| Compound | Symmetry | Case | Theory | Remark | Result |
|---|---|---|---|---|---|
| TiVC | I41md | (110) surface, 8.5 Å film | DFT-HSE06 | - | electronic DOS in a window of about ±0.2 eV centered on the Fermi energy 0.326 states/eV per atom |
| L12 Ni3Ge(311) surface | - | 5.3 Å film | DFT-PBEsol | - | electronic DOS in a window of about ±0.2 eV centered on the Fermi energy 1.038 states/eV per atom |
| Zr4PtGa | I422 | (100) surface, 6.7 Å film | DFT-HSE06 | - | electronic DOS in a window of about ±0.2 eV centered on the Fermi energy 0.698 states/eV per atom |
| Pd3Te2 | R32, #155 | - | DFT-PBEsol | - | electronic DOS in a window of about ±0.2 eV centered on the Fermi energy 0.325 states/eV per atom |
| RuNiSi | Pnma | (001) surface, 10.4 Å film | DFT (LDA) | - | electronic DOS in a window of about ±0.2 eV centered on the Fermi energy 0.977 states/eV per atom |
| La2Ir(10-10) surface | P-3m1, #164 | 10.9 Å film | MGGAC | - | electronic DOS in a window of about ±0.2 eV centered on the Fermi energy 0.986 states/eV per atom |
| Pt2AuAg8(100) surface | C2/m, #12 | 14.0 Å film | DFT-r2SCAN | doubtful | electronic DOS in a window of about ±0.2 eV centered on the Fermi energy 0.330 states/eV per atom |
| TiVWMn | F-43m, #216 | - | DFT-HSE06 | - | electronic DOS in a window of about ±0.2 eV centered on the Fermi energy 0.986 states/eV per atom; mean Fermi velocity ⟨vF⟩ 4.286 10⁵ m/s |
| Hf5CN4(100) surface | C2/m, #12 | 13.9 Å film | DFT-r2SCAN | - | electronic DOS in a window of about ±0.2 eV centered on the Fermi energy 0.265 states/eV per atom |
| CoNiSi4(100) surface | Pmmn, #59 | 7.5 Å film | DFT-r2SCAN | - | electronic DOS in a window of about ±0.2 eV centered on the Fermi energy 0.397 states/eV per atom |
| Y6AuSe5(010) surface | C2/m, #12 | 6.1 Å film | SOGGA | - | electronic DOS in a window of about ±0.2 eV centered on the Fermi energy 0.691 states/eV per atom |
| Cu7Al3 | C2/m, #12 | - | OFR2 | - | electronic DOS in a window of about ±0.2 eV centered on the Fermi energy 0.266 states/eV per atom |
| SrNi2In2 | C2/m, #12 | - | r2SCAN+rVV10 | - | electronic DOS in a window of about ±0.2 eV centered on the Fermi energy 0.630 states/eV per atom |
| Nb2MoGe6(001) surface | C222, #21 | 6.7 Å film | OFR2 | - | electronic DOS in a window of about ±0.2 eV centered on the Fermi energy 0.881 states/eV per atom |
| YCu2Zn | Pnma | (100) surface, 6.8 Å film | DFT-PBEsol | - | electronic DOS in a window of about ±0.2 eV centered on the Fermi energy 0.534 states/eV per atom |
| BaCaPt2Ga2 | P-3m1, #164 | - | DFT-HSE06 | - | electronic DOS in a window of about ±0.2 eV centered on the Fermi energy 0.439 states/eV per atom |
| TaPt2Si3 | - | film with its surfaces parallel to the (010) planes, about 9 Å thick (on the ordered crystal's own axes), with Hf for the outermost Ta | mBEEF | - | electronic DOS in a window of about ±0.2 eV centered on the Fermi energy 0.527 states/eV per atom |
| Y3Cu2Al(110) surface | P4/mmm, #123 | 7.3 Å film | DFT-PBEsol | - | electronic DOS in a window of about ±0.2 eV centered on the Fermi energy 0.966 states/eV per atom |
| ZrNiGe(11-20) surface | P63mc, #186 | 4.1 Å film | r2SCAN+rVV10 | - | electronic DOS in a window of about ±0.2 eV centered on the Fermi energy 0.499 states/eV per atom |
| Sc2SbS(10-10) surface | R-3m, #166 | 9.9 Å film | DFT-r2SCAN | - | electronic DOS in a window of about ±0.2 eV centered on the Fermi energy 0.564 states/eV per atom |
| V7Co6 | R-3m | (10-11) surface, 8.0 Å film | vdW-DF2 | - | electronic DOS in a window of about ±0.2 eV centered on the Fermi energy 1.532 states/eV per atom |
| Sc2Co2Si(100) surface | Immm, #71 | 5.6 Å film | DFT (LDA) | - | electronic DOS in a window of about ±0.2 eV centered on the Fermi energy 0.914 states/eV per atom |
| Y3RhGa3Sn2 | - | film with its surfaces parallel to the (10-10) planes, about 12 Å thick (on the ordered crystal's own axes), with Ge for the outermost Sn | DFT-PBEsol | - | electronic DOS in a window of about ±0.2 eV centered on the Fermi energy 0.370 states/eV per atom |
| NiCu5(11-20) surface | P-3m1, #164 | 5.0 Å film | DFT-r2SCAN | - | electronic DOS in a window of about ±0.2 eV centered on the Fermi energy 0.455 states/eV per atom; spin polarisation of the electronic states near the Fermi level -21.96 %; maximum spin magnetic moment on a single atom 0.727 Bohr magnetons |
| Ta4Ru3Al | P4/mmm, #123 | - | r2SCAN+D3(BJ)-ATM | - | electronic DOS in a window of about ±0.2 eV centered on the Fermi energy 0.822 states/eV per atom |
| CaAlF6 | Fm-3m | (001) surface, 8.1 Å film | r2SCAN-L | - | electronic DOS in a window of about ±0.2 eV centered on the Fermi energy 1.721 states/eV per atom |
| CeTiGe(100) surface | I4/mmm, #139 | 6.0 Å film | DFT-PBEsol | - | electronic DOS in a window of about ±0.2 eV centered on the Fermi energy 2.811 states/eV per atom; spin polarisation of the electronic states near the Fermi level 51.39 %; maximum spin magnetic moment on a single atom 0.954 Bohr magnetons |
| Ir2Co | - | film with its surfaces parallel to the (110) planes, about 9 Å thick ({100} on the underlying cubic axes), with Rh for the outermost Co | WC | - | electronic DOS in a window of about ±0.2 eV centered on the Fermi energy 1.276 states/eV per atom; spin polarisation of the electronic states near the Fermi level -3.13 %; maximum spin magnetic moment on a single atom 1.004 Bohr magnetons |
| Zr4PdAu | P4/mmm | (110) surface, 4.7 Å film | DFT-PBEsol | - | electronic DOS in a window of about ±0.2 eV centered on the Fermi energy 1.365 states/eV per atom |
| MnP-type ZrTe(110) surface | Pnma, #62 | 6.7 Å film | DFT-r2SCAN | doubtful: the cells may differ in a second way, such as a distortion that only some of them made, so their differences needn't come from the stated change | electronic DOS in a window of about ±0.2 eV centered on the Fermi energy 0.612 states/eV per atom |
| La6IrCo(10-10) surface | R-3, #148 | 7.8 Å film | DFT-r2SCAN | - | electronic DOS in a window of about ±0.2 eV centered on the Fermi energy 1.199 states/eV per atom |
| Y5PtS4 | I4/mmm, #139 | - | vdW-DF-cx | - | electronic DOS in a window of about ±0.2 eV centered on the Fermi energy 0.510 states/eV per atom |